DFT results

Co2Ni5Ga4Sb4 (R-3m) by HSE06 → calculated electronic band gap 0.00 eV
Mg2Ti3Pt23 (P4mm) by r2SCAN → cell volume per atom 15.1 Å^3/atom
LiAlGeTe4 (I-4) by r²SCAN+rVV10 → G 15 GPa, elastic modulus 37 GPa
GeOsS (P212121) by DD-r²SCANH with spin-orbit coupling → DD-r2SCANH minimum direct gap minus fundamental gap 0.29 eV
Zr3N4 (C2/c) by r2SCAN → heat of formation -1.75 eV/atom
ZrTiNbO6 (P21/c) by r2SCAN → cell volume per atom 10.9 Å^3/atom
RuW5N6 (I4/mmm) by r2SCAN → cell volume per atom 11.3 Å^3/atom
LaNi2Si2 (I4/mmm) by r2SCAN → bulk elastic modulus 124 GPa